Calculated properties

formula; case; theory; remark; result
bilayer-stepped 4H-SiC(000-1), otherwise H-saturated; reaction H(g) + F* → HF(g) (abstraction by a radical) at a surface Si atom at a step's edge, H on an adjacent Si, 2.62 nm² surface cell; RPBE//r2SCAN+rVV10; not checked against measurements; E_rxn (separated products vs. separated reactants) 0.32 eV
OH/NH-covered β-Si3N4(0001), with 6.0 OH nm⁻² and 6.0 NH nm⁻²; reaction O-H* + RuCpEt(CO)2 → O-Ru(C5H5)(CO)2* + C2H6 (RuCpEt(CO)2 = dicarbonyl(cyclopentadienyl)(ethyl)ruthenium), slab cell with a surface area of 1.50 nm²; r2SCAN+rVV10; "not checked against measurements; the slab has a lower form"; "reaction energy with the products still adsorbed, referenced to the separated reactants -1.06 eV; reaction energy including product desorption, relative to the separated reactants -0.78 eV; product desorption energy 0.28 eV"
a-Si:H with 10 at.% H (H12Si108 model); reaction Si-H + HF → Si-F + H2 of one molecule with one Si-H bond, at one 1.5 Å bond picked for a low product, with the attacked Si bonded to 1 H and 3 Si, and the leaving H to 1 Si; rev-vdW-DF2 on r2SCAN+rVV10 geometries; "the same calculation in r2SCAN+rVV10 missed its lab check on reaction energies; a learned potential made the glass; some cells of the glass have a lower form"; reaction energy (relative to the gas-phase molecule and pristine glass, by-product in the gas phase, negative if exothermic) -1.10 eV
2×1-reconstructed Si0.5Ge0.5(100) surface, one H per dimer atom; etch step (*Ge)2(*GeH)SiH + H2O2(g) → (*Ge)2SiH(OH) + *GeH(OH) (H2O2 breaking the Si-Ge dimer bond), initial first coordination shell of one Si: H at 1.49 Å and Ge at 2.38, 2.39, 2.44 Å, in-plane cell area 1.22 nm²; ωB97M-V//r2SCAN+rVV10; "not checked against measurements; one random arrangement of the alloy"; energy of the product relative to the separated reactants -4.69 eV
germanium (100) surface, 2×1 dimer reconstruction, with one hydrogen atom on each dimer atom; reaction Ge-H* + SnCl4 → Ge-SnCl3* + HCl, slab cell with a surface area of 1.28 nm²; HSE06-D3(BJ)//r2SCAN+rVV10; not checked against measurements; reaction energy including product desorption, relative to the separated reactants -0.85 eV
Ru(CH2CHCH2)2* dissociation into Ru(CH2CHCH2)* and CH2CHCH2* on Ru(0001); -; r2SCAN+rVV10//rev-vdW-DF2; this method puts whole depositions too far uphill; reaction energy with each species adsorbed separately -0.08 eV
reaction H2* + F* → HF* + H* on Si/Ti-terminated C54-TiSi2(131) (axes a < b < c); -; RPBE//rev-vdW-DF2; not checked against measurements; reaction energy with each species adsorbed separately 1.35 eV
Ti(0001) with a terrace Cl coverage of 5.1 nm⁻²; etch step *TiCl + *Cl → TiCl2(g) (the Ti is an adatom, and takes Cl from the terrace), A = 1.19 nm² per surface cell; r2SCAN+rVV10; "not checked against measurements; r2SCAN+rVV10's magnetism here may be an artefact"; "reaction energy to the adsorbed products, before desorption -0.11 eV; energy change to the adsorbed product in its lowest-energy binding mode found -0.24 eV"
reaction cyclo[CCCHCHCHCH]* → CHCHCHCCCH* on Si-terminated hexagonal MoSi2(10-11); -; RPBE//rev-vdW-DF2; not checked against measurements; reaction energy with each species adsorbed separately 0.75 eV
Mo (110), bare; "reaction [CH3O3S]* + MoCl5 → Cl* + [CH3O3S]MoCl4* at a full inhibitor layer of methanesulfonic acid (bound by MeSO3H → CH3SO3* + ½ H2; 5.9 per nm²), slab cell with a surface area of 1.54 nm²"; optB88-vdW//r2SCAN+rVV10; not checked against measurements; reaction energy with the products still adsorbed, referenced to the separated reactants -0.15 eV
splitting of chemisorbed AlF2I into adsorbed AlFI and a fluorine adatom on Al-terminated Al3Ti(110); -; r2SCAN+rVV10//rev-vdW-DF2; this method puts whole depositions too far uphill; reaction energy with each species adsorbed separately 0.54 eV
FSG (SiOF) with 7 at.% F (modeled as Si36F8O68); reaction Si-F + NH3 → Si-NH2 + HF of one molecule with one Si-F bond, at one typical bond of length 1.58 Å, where the Si under attack is bound to F at 1.58 Å and three O at 1.60, 1.62 and 1.62 Å, and the departing F to 1 Si; r2SCAN on r2SCAN+rVV10 geometries; "the same calculation in r2SCAN+rVV10 missed its lab check on reaction energies; the glass is a bond-switching model"; reaction energy (relative to the gas-phase molecule and pristine glass, by-product in the gas phase, negative if exothermic) 0.89 eV